First-principles data

crystal & symmetry & case & theory & remark & formation energy [eV/atom] \\
\hline
B2PSb & R3m & - & PET-OMAD-S (machine-learned potential) & - & 0.10 \\
PbSnSTe & Pm & (3,3) superlattice & MACE-MPA-0 (machine-learned potential) & - & -0.39 \\
Sc2TaNbO8 & Cmmm & 1 + 1 superlattice & PBE & - & -3.11 \\
WFeSi2 & Amm2 & - & r2SCAN+rVV10 & doubtful: it includes the strain energy of another functional's geometry & 0.06 \\
TaS2 (tantalum disulfide) & - & nanosheet & PBE & doubtful: it includes the strain energy of another functional's geometry & -1.04 \\
GaAlLa2O6 & P4/mmm & (1,1) superlattice & MACE-MPA-0 (machine-learned potential) & - & -3.12 \\
In4AlGaAs4Sb2 & P3m1 & 1 + 1 superlattice & PET-MAD-S 1.6 (machine-learned potential) & - & -0.35 \\
TiCu4S4 & I-42m & - & PBE+rVV10L & - & -0.65 \\
PtSTe & P3m1 & - & rSCAN & doubtful: it includes the strain energy of another functional's geometry & -0.35 \\
Zn3Mg3SSe5 & Cm & (1,1) superlattice & PBEsol+D3 & doubtful: it includes the strain energy of another functional's geometry & -0.94 \\
Ni6MoNb & Pmm2 & (1,1) superlattice & PBE & - & -0.21 \\
Sn4TeSSe2 & P4/mmm & (3,3) superlattice & PBE & - & -0.36 \\
TaLiS3 & R3c & - & PBEsol & - & -1.00 \\
Ni6MoCr & Pmm2 & (1,1) superlattice & MACE-MPA-0 (machine-learned potential) & - & -0.05 \\
Bi2O2Te (bismuth oxytelluride) & I4/mmm & - & PBE & - & -0.90 \\
MoWSe2S2 & P3m1 & (4,4) superlattice & PBE & doubtful: it includes the strain energy of another functional's geometry & -0.75 \\
InAlCa & Imma & (1,1) superlattice & r²SCAN & - & -0.39 \\
SrS2 (strontium disulfide) & I4/mmm & - & MACE-MPA-0 (machine-learned potential) & - & -1.30 \\
Ga3PAsSb & Imm2 & - & r²SCAN & - & -0.35 \\
Ni2BC & Pmma & (1,1) superlattice & PBE & doubtful: it includes the strain energy of another functional's geometry & 0.30 \\
SnHfSrBaO6 & F-43m & (1,1) superlattice & PBE & - & -2.81 \\
Ga4In2AsPSb4 & P3m1 & (1,1) superlattice & PET-MAD-S 1.6 (machine-learned potential) & - & -0.29 \\
Au2PtPd & P-6m2 & (3,3) superlattice & LDA & - & 0.01 \\
WTe2 (tungsten ditelluride) & - & nanosheet & PET-OMAD-S (machine-learned potential) & doubtful: it includes the strain energy of another functional's geometry & -0.03 \\